Simulation summary

Calculations on CsTmS2 in R-3m (+2% biaxial strain in the (0001) plane) with GGA-PBEsol yield a net spin moment of 0.50 μ_B/atom.

Calculations on In4Al2N3Sb3 in No. 156 with WC yield a DOS near E_F (about ±0.4 eV) of 0.315 states/eV per atom.

Calculations on Ge2H12B2N2 in No. 14 (at 3 GPa) with rVV10 yield a calculated E_g (direct) of 3.311 eV.

Calculations on C4H11NO2Se in No. 31 with TASK yield a calculated E_g (direct) of 5.585 eV.

Calculations on scheelite-type BaWO4 in I41/a (-1.2% uniaxial strain along [001]) with mBEEF yield a volume per atom of 17.2 Å³/atom.

With SOGGA, we obtain for Ba3SrFe2Se9 in No. 156 (remark: not the ground state) a DOS near E_F (about ±0.4 eV) of 0.771 states/eV per atom and a highest spin magnetic moment among all atomic sites of 2.946 μB.

With PET-MAD-S 1.6 (machine-learned potential), we obtain for Rb2HgF6 in No. 225 a bulk modulus K of 17 GPa.

Calculations on MoPt3 in No. 194 (on the lattice of MoNi3) with HSE yield a calculated bandgap of 0.00 eV.